| Compound | System | Theory | Remark | Result |
|---|---|---|---|---|
| amorphous InGaZnO4 of low density (4.75 g/cm³) | O atom (neighbours In at 2.08 Å (which has 4 O), In at 2.10 Å (5 O), In at 2.23 Å (5 O), In at 2.56 Å (6 O)), defect-free, quenched sample 1, 1 eV broadening, energy scale calibrated to ZnO's measured peak | r2SCAN with a full core hole | such values missed their lab check; a learned potential made the glass | photon energy at which the O K-edge absorption cross section first reaches 0.25 Mb 531.49 eV; O K-edge absorption centroid position in the 528–548 eV window 538.33 eV; energy position of peak 1 of 4 in the O K-edge X-ray absorption near-edge structure 532.7 eV; O K-edge absorption peak energy (2nd of 4 peaks) 538.6 eV; O K-edge absorption peak energy (3rd of 4 peaks) 540.5 eV; energy position of peak 4 of 4 in the O K-edge X-ray absorption near-edge structure 546.1 eV |
| amorphous SiO2 with 4.1 OH per nm² | reaction O-H* + Ir(acac)3 → O-Ir(acac)2* + Hacac (Ir(acac)3 = tris(acetylacetonato)iridium) at a full inhibitor layer of (dimethylamino)trimethylsilane (bound by SiMe3(NMe2) + H* → SiC3H9* + C2H7N; 2.8 per nm²), 1.45 nm² cell, gas at 10 Pa | transition-state theory on optB88-vdW//r2SCAN+rVV10 | not checked against measurements; crowded by its periodic images; from a constrained structure, not a true saddle; one patch of a glass that a learned potential made; the final products' energy is unknown; the slab has a lower form; with estimated vibrations | lg(r_net / s⁻¹) per site, competing pathways excluded, T = 150 °C -47.7; lg(r_net / s⁻¹) per site, competing pathways excluded, T = 250 °C -39.4; lg(r_net / s⁻¹) per site, competing pathways excluded, T = 350 °C -33.8 |
| reaction Ru(chd)(CO)2* → Ru(chd)(CO)* + CO* on Ru(10-11) | chd: 1,3-cyclohexadiene | rev-vdW-DF2 | this method missed its lab check; no saddle was found on the path | energy of the highest point on the proposed path relative to the adsorbed reactant 0.21 eV |